Simulation summary

m-ZrO₂, complex of an O vacancy and interstitial H (V_O–Hᵢ), charge -1, at a 4-fold site of O, C1 symmetry, local vibrational mode: the highest of 2 | r²SCAN (remark: the structure may be metastable in r2SCAN) | fraction of the mode's kinetic energy localized on the defect's H atom: 0.98
wurtzite GaN [P63mc], interstitial N, charge +2, C1 but nearly Cs symmetry, local vibrational mode: the 2nd highest of 3, mostly of atoms other than the defect's N, in a phonon gap | r²SCAN | fraction of the mode's kinetic energy on one N atom 1.19 Å from the defect N atom: 0.77
h-BN [P6₃/mmc], complex of a N vacancy and interstitial H (V_N–Hᵢ), at the measured lattice, charge 0, Cs symmetry, local vibrational mode: the only one, mainly a stretch of B-H | r²SCAN | fraction of the mode's kinetic energy localized on the defect's H atom: 0.92 | kinetic energy fraction of the mode localized on a B neighbor at 1.18 Å from the defect H: 0.08 | angle between the c axis and the displacement of the defect H atom: 45 °
diamond cubic Si, complex of C at a substitutional site and Pt at a substitutional site (CSi–PtSi), charge 0, C3v symmetry, local vibrational mode: the highest of 2, 2-fold degenerate | r²SCAN | fraction of the mode's kinetic energy localized on the defect's C atom: 0.77 | kinetic energy fraction of the mode localized on a Si neighbor at 1.94 Å from the defect C: 0.08 | higher of the kinetic energy distribution (KED) fractions for the 2 silicon atoms 1.96 Å from the defect's carbon: 0.07 | lower of the kinetic energy distribution (KED) fractions for the 2 silicon atoms 1.96 Å from the defect's carbon: 0.07
4H-SiC [P63mc], Si on C's site next to interstitial O, 4H polytype, charge 0, C1 symmetry, local vibrational mode: the 2nd highest of 3 found about its light atoms, an asymmetric Si-Si-Si stretch, in a phonon gap | r²SCAN (remark: the structure changed as it relaxed) | fraction of the mode's kinetic energy localized on the defect's Si atom: 0.45 | modal kinetic energy fraction (one Si at 2.13 Å from the defect Si): 0.25 | modal kinetic energy fraction (one Si at 2.14 Å from the defect Si): 0.12 | angle between the c axis and the displacement of the defect Si atom: 79 °
alpha-quartz SiO₂ [P3₂21], complex of interstitial O and interstitial O (Oᵢ–Oᵢ), charge -2, C1 symmetry, local vibrational mode: the only one found about its light atoms, shared by the defect's O and O, in a phonon gap | r²SCAN (remark: further local modes may be missing) | mode kinetic energy fraction on one of the two defect O atoms: 0.48 | fraction of the mode's kinetic energy on the other of the two defect O atoms: 0.47 | tilt of the oscillation direction away from the c-axis for one of the two O atoms of the defect complex: 13 °
bixbyite In₂O₃, interstitial N (Nᵢ), charge +3, C2 symmetry, local vibrational mode: the 3rd highest of 3 | r²SCAN | KE(O)/KE(mode) for O at 1.27 Å from defect N (higher ratio of 2 such atoms): 0.43 | kinetic energy distribution (KED) fraction for the more weakly contributing of 2 O atoms located 1.27 Å from the defect N: 0.43 | fraction of the mode's kinetic energy localized on the defect's N atom: 0.14
monoclinic HfO₂, complex of C at the O position and interstitial H (C_O–Hᵢ), charge -1, at a 4-fold site of O, C1 symmetry, local vibrational mode: the 2nd highest of 2, a bend or wag of H across its bond to C | r²SCAN | fraction of the mode's kinetic energy localized on the defect's H atom: 0.97
α-Al₂O₃ [R3̄c], complex of C at the Al position and interstitial O (C_Al–Oᵢ), charge +1, C1 symmetry, local vibrational mode: the 3rd highest of 4 | r²SCAN | fraction of the mode's kinetic energy localized on the defect's C atom: 0.70 | normalized kinetic energy distribution (KED) weight in the mode for a neighboring O atom 1.38 Å away from the defect's C: 0.11 | normalized kinetic energy distribution (KED) weight in the mode for a neighboring O atom 1.41 Å away from the defect's C: 0.05 | fraction of the mode's kinetic energy localized on the defect's O atom: 0.04 | angle between the c axis and the displacement of the defect C atom: 51 °
β-Si3N4 [P63/m], Mg on Si's site next to Ti on Si's site, charge -2, C1 symmetry, local vibrational mode: the highest of 4, mostly of atoms other than the defect's Mg | r²SCAN | KE(N)/KE(mode) for N at 1.94 Å from defect Mg (higher ratio of 2 such atoms): 0.69 | mode kinetic energy fraction on the larger contributor of 2 nearby Si atoms: 0.09 | squared amplitude of the normalized mass-weighted eigenvector on a nearby Si atom (smaller value of 2 such atoms): 0.07 | kinetic energy distribution (KED) fraction for the more weakly contributing of 2 N atoms located 1.94 Å from the defect Mg: 0.03
zinc-blende SiGe [F-43m], interstitial C, an ordered alloy, charge +1, C2v symmetry, local vibrational mode: the highest of 4 | r²SCAN | fraction of the mode's kinetic energy localized on the defect's C atom: 0.82 | higher of the kinetic energy distribution (KED) fractions for the 2 silicon atoms 1.84 Å from the defect's carbon: 0.09 | lower of the kinetic energy distribution (KED) fractions for the 2 silicon atoms 1.84 Å from the defect's carbon: 0.09 | displacement angle θ relative to ⟨110⟩ (defect C): 0 °
monoclinic InGaZnO₄ [P2/m], complex of Si at the Ga position and an In vacancy (SiGa–VIn), Ga and Zn ordered in rows, charge -2, C1 symmetry, local vibrational mode: the highest of 4, mainly a stretch of O-Si | r²SCAN | normalized kinetic energy distribution (KED) weight in the mode for a neighboring O atom 1.63 Å away from the defect's Si: 0.67 | fraction of the mode's kinetic energy localized on the defect's Si atom: 0.29